First-principles data

Task: estimate the rigid-ion Morse (force field) result for tetragonal Ba2ZrTiO6 (P4/mmm) (-2.4% biaxial strain in the (001) plane).
Answer: strain energy per atom 18.23 meV per atom and average in-plane stress (tensile positive) -9.315 GPa

Task: estimate the GFN1-xTB (tight binding) result for tetragonal ordered Ge0.5Si2.5N4 (I-4) (-1% biaxial strain in the (110) plane).
Answer: strain energy per atom 2.643 meV per atom and average in-plane stress (tensile positive) -4.006 GPa